DFT results

ωB97M-V/SMD//B3LYP-D4 with no outer waters predicts that the aqueous conversion of [La(SO4)(H2O)8]⁺ (capped square antiprismatic, singlet, ligand bound by 1 sulfuryl O) to [La(SO4)(H2O)7]⁺ (capped square antiprismatic, singlet, ligand bound by 2 sulfuryl O) (balanced by liquid water; ligand, in any protonation state: sulfate) (remark: not checked against measurements) has a standard free energy change ΔG° at 25 °C of -17.1 kJ/mol.
RPBE ΔSCF on r²SCAN+rVV10 geometries gives a surface Ir atom (bonded to H and 9 Ir, and to Al of the adsorbate; 0.1 Å above the adsorbate-free surface's top heavy atom) beside the adsorbed product of the step AlHMe2 → AlMe2* + H* on adsorbate-free Ir(111) (adsorbed at a surface density of 0.98 × 10¹⁴ per cm²) (remark: its lab check passed, but had no case like this; the product may have lower forms) a binding energy of the Ir 4f7/2 photoemission line (zero at the Fermi level, calibrated using one measured line) of 60.36 eV and an Ir 4f7/2 binding energy shift relative to the substrate peak of -0.45 eV.
r²SCAN-D4/SMD//B3LYP-D4 predicts that cleavage of the Si-H bond of Si(OSiH₃)(SiH₃)₂-H by H2O with NH₃ assistance in water (model of the native oxide of Si) (with 3 extra explicit water molecules and 1 M etchant, via an associative route) (remark: this method missed its lab check) has a ΔG_RC relative to isolated reactants (T = 25 °C) of 29.5 kJ/mol, a ΔG at 25 °C from the separated reactants to the first transition state (Si–O bond formation with hydrogen transfer) of 40.7 kJ/mol, a ΔG(INT) vs. separated reactants (adduct, 25 °C) of 36.2 kJ/mol, a ΔG‡ of TS2 (Si–H scission with H transfer, 25 °C) measured from the separated reactants of 47.5 kJ/mol and a product-complex free energy at 25 °C, referenced to the free reactants of -69.0 kJ/mol.
rev-vdW-DF2//r²SCAN+rVV10 gives Hf(NMe2)4 adsorbed on hydroxylated monoclinic ZrO2(001), with 7.5 bridging OH per nm² (coverage 0.93 per nm², reacted: HfC8H26N4 (with H2 from the surface, on O)) (remark: not checked against measurements; other products may be lower) a reaction energy for chemisorption from the gas, with reaction at the surface (negative = exothermic) of -2.77 eV.
r²SCAN on HSE06 geometries gives the tin-magnesium pair (Sn_In–Mg_In) in bixbyite indium oxide (charge +1, spin 1/2, on the In site with 6 O at a mean 2.18 Å and the In site with 6 O at a mean 2.19 Å, about C1 symmetry, nucleus: O with 1 Mg at 2.09 Å and 3 In at 2.20 to 2.25 Å, 2.55 Å from the atom with the most spin) (remark: in a test radical the isotropic part was over 25% off the all-electron value) a ¹⁷O hyperfine coupling (A_xx + A_yy + A_zz)/3 of -38.1 MHz and an axial component of the ¹⁷O hyperfine tensor, (A∥ − A_iso)/2 of -32.3 MHz.
HSE06 ΔSCF on r²SCAN+rVV10 geometries gives a C atom (in C5H9O2; bonded to H, O and 2 C) of reacted acetylacetone (enol) (turned into C5H9O2 (with H from the slab, on Si)) on α-cristobalite SiO₂(101) bearing 4.9 Si-H bonds per nm² (adsorbed at a surface density of 0.61 × 10¹⁴ per cm²) (remark: not checked against measurements; other products may be lower) a C 1s BE relative to C coordinated to O and 2 C in acetylacetone vapor (1.25, 1.43 and 1.50 Å from the adjacent heavy atoms) of -1.03 eV.
ωB97M-V/C-PCM//B3LYP-D4 gives the tin silicate model compound SiF₃-OSn(OH)₃ undergoing neutral Si–O hydrolysis in aqueous medium (pure water, 3 explicit water molecules added, via the associative pathway) (remark: this method missed its lab check; in ωB97M-V/SMD it lies below a neighboring minimum, so is no barrier from that side; includes the metal's uptake of water; the metal may hold too few waters; forms with a further bridge, which can be much lower, were left out) a ΔG(separated reactants → TS2) at 25 °C (H transfer) of -32.7 kJ/mol.
ωB97M-V//r²SCAN+rVV10 gives the ligand transfer F* + Al(CH3)3 → CH3* + AlF(CH3)2, which hands CH3 to a top Hf atom (originally bonded to 6 F) on HfOF₂ in the amorphous phase (surface unit cell of 1.39 nm²) (remark: r2SCAN+rVV10 missed its lab check on barriers; a higher saddle may lie on the way; a more strongly bound state lies off this path; one site of one small amorphous model; the barrier may be largely the molecule's release from another site) an overall barrier including desorption (largest rise from any state to a later one) of 2.00 eV.